| Compound | Space group | Case | Theory | Result |
|---|---|---|---|---|
| SnSiP₂ | No. 122 | keeping the ZnSiP₂ lattice | DFT (r2SCAN) | ⟨d_NN⟩ 2.228 Å; mean bond length between the Sn site and its 4 nearest neighbours 2.508 Å |
| Sn₂GeCdSe₄ | No. 6 | keeping the Sn₂GeZnSe₄ lattice | r²SCAN+rVV10 | ⟨d_NN⟩ 2.615 Å; mean bond length between the Cd site and its 4 nearest neighbours 2.664 Å |